First-principles data

monoclinic hafnium(IV) oxide, Y-F pair (Y_{Hf}–Fᵢ); HSE06 (remark: Y_Hf–F_i(+1) can rearrange into a lower defect; Y_Hf–F_i(+1) is lower with its parts further apart; the host may rearrange around Y_Hf–F_i(+1); a lower state of Y_Hf–F_i(+1) may be missing; Y_Hf–F_i can rearrange into a lower defect); net spin moment at charge +1 1 μ_B